Computed values

GB diffusion of Co in fcc Cu, Σ9 (221)[1-10] symmetric tilt boundary
functional: RPBE
remark: the same calculation in r2SCAN missed its lab check
energy of substitutional Co relative to the lowest-energy Co configuration there: 0.00 eV
relative energy of the substitutional Co–vacancy pair on Cu sites, referenced to the most stable Co state there: 0.68 eV
Co interstitial(cy) energy relative to the Co ground-state configuration there: 0.83 eV

H2PO4⁻-mediated Al–O bond cleavage in the Al(OH)2(H2O)-OSi(OH)3 cluster model of aluminum silicate in aqueous solution, explicit solvation by 3 further H2O, 1 mol dm⁻³ etchant, mechanism in which the metal first coordinates the new ligand
functional: ωB97M-V/C-PCM//B3LYP-D4
remark: this method missed its lab check; the metal has fewer neighbors than in many solids, so may react far more easily than its film; the metal may hold too few waters; ωB97M-V's barriers on metals are below measured ones; forms with a further bridge, which can be much lower, were left out
Gibbs free energy of activation ΔG‡ at 25 °C for the greatest climb from the reactants or any previously reached minimum: 56.0 kJ/mol
base-10 logarithm of the per-bond Eyring rate in s⁻¹ at 25 °C and an etchant concentration of 1 mol L⁻¹: 3.0

V_O+H complex in a-InZnO with In:Zn = 1:2, mean of the values at the individual sites
functional: DD-PBE0 + transition-state theory with r²SCAN prefactors
remark: a learned potential made the glass; not checked against measurements; in r2SCAN it would probably ionise first at some sites
lg(k/s⁻¹) for the lowest-barrier H jump from metal to metal at 100 °C in charge state +1: -8.5
lg(k/s⁻¹) for the lowest-barrier H jump from metal to metal at 250 °C in charge state +1: -2.2
lg(k/s⁻¹) for the lowest-barrier H jump from metal to metal at 400 °C in charge state +1: 1.3

amorphous indium gallium oxide with an atomic In:Ga ratio of 1:5, O atom (bonded to 1 In and 2 Ga; 2.61 Å from the defect) at interstitial H (charge -1; as a hydroxyl; nearest metals Ga at 2.6 Å, Ga at 2.6 Å, In at 2.8 Å, Ga at 3.1 Å and Ga at 3.1 Å)
functional: r2SCAN
remark: not checked against measurements; a learned potential made the glass; metals trap two of the electrons, and in HSE06 such forms are almost never as stable as charge +1; without the cell's charged background, about 0.2 eV higher per unit of positive charge; with the core hole its sign may differ
O 1s BE shift (initial state only) vs. mean O BE of the defect-free film: -0.05 eV
defect-induced initial-state shift in the O 1s binding energy of the same atom: 0.20 eV

fcc Cu(100) capped with a thin melt-quenched Al layer, overlayer of 26 atoms/nm², configurational average (n = 2), 102 Å² surface supercell
functional: LAK + Boltzmann transport
remark: the same calculation in r2SCAN missed its lab check; a learned potential made the layer; so thin a layer can crystallize, which makes the result depend on the cell
non-specularity 1 − p of electron scattering (0 if specular): 0.399
surface-scattering contribution to the resistivity–thickness product per surface, thick-film limit: 4.55 μΩ cm nm

clean W(110) surface, reaction [C2H3O2]* + MoO2Cl2 → Cl* + [C2H3O2]MoO2Cl* at a full inhibitor layer of acetic acid (bound by AcOH → C2H3O2* + ½ H2; 7.4 per nm²), 1.48 nm² periodic slab model
functional: r²SCAN+rVV10
remark: an unconfirmed saddle
reacting Mo···O separation at the transition state: 1.98 Å
reacting Mo···Cl separation at the transition state: 2.93 Å
reacting Cl···W separation at the transition state: 3.95 Å

otherwise clean Si(001)-2×1, with one As atom as the first atom's partner in its dimer, reaction H* + H* → H2(g) (recombinative desorption) at neighbouring atoms of two dimers in one row (Si-H and Si-H), 2.36 nm² cell
functional: RPBE//r²SCAN+rVV10
remark: not checked against measurements; a bare dimer is flat rather than buckled in some state
energy change of reaction, final state = separated products: 1.74 eV
reaction energy with products still adsorbed: 1.96 eV

Rh/Rh(111), single adatom at an A-type step with alternating Rh and Ru edge atoms
functional: PBEsol
remark: the same calculation in r2SCAN+rVV10 missed its lab check on barriers; the added element's arrangement is assumed
hopping activation energy on the upper side of the step, on the terrace: 0.286 eV
diffusion barrier for hopping along the lower step edge: 0.931 eV
interlayer hopping barrier E_a, upper step edge → lower terrace: 0.589 eV
Schwoebel barrier for hopping over the step edge (descent saddle less terrace saddle): 0.086 eV
exchange barrier for interlayer transport down the step, measured from the upper-edge site: 0.432 eV
ESB for descent by exchange (descent transition state relative to terrace transition state): -0.071 eV

α-Al2O3 (space group R-3c), Hf on Al's site, charge +1, no free-carrier scattering, 1e20 defects/cm³, averaged over directions
functional: PBEsol (partly with r²SCAN force constants) + T-matrix and Boltzmann transport
remark: the same calculation in r2SCAN missed its lab check on dopants that give free carriers; the defect's scattering is probably a little low; may not be converged in the phonon mesh
lattice contribution to thermal conductivity at 300 K including boundary scattering with L_b = 20 nm: 10.6 W/m·K
lattice contribution to thermal conductivity at 300 K including boundary scattering with L_b = 100 nm: 15.6 W/m·K
lattice contribution to thermal conductivity at 300 K including boundary scattering with L_b = 1000 nm: 21.0 W/m·K

CH3CCH2 adspecies on the Si termination of tetragonal WSi2(112)
functional: rev-vdW-DF2
shortest C–Si bond length between adsorbate and surface: 1.89 Å
max. C-H bond length (adsorbate): 1.10 Å
largest C-C bond length inside the adsorbate: 1.50 Å

adlayer of atomic Si on Ru/Si-terminated CsCl-type RuSi(110), periodic surface cell of 0.97 square nanometres
functional: RPBE//rev-vdW-DF2
remark: not checked against measurements; lies above a mixture of thinner and denser layers in rev-vdW-DF2
ΔE_f per adsorbate at 4.1 nm^-2 vs. SiH4(g) and H2(g), mean: -0.02 eV
ΔE_f per adsorbate at 6.2 nm^-2 vs. SiH4(g) and H2(g), mean: -0.02 eV
ΔE_f per adsorbate at 8.2 nm^-2 vs. SiH4(g) and H2(g), mean: -0.06 eV

the gas-phase reaction TiI4 + H2 → TiHI3 + HI
functional: PBE0-D3(BJ)
remark: not checked against measurements
ΔH_rxn at 298 K: 165.5 kJ/mol
ΔrS(298 K, 1 bar): 51 J/(mol K)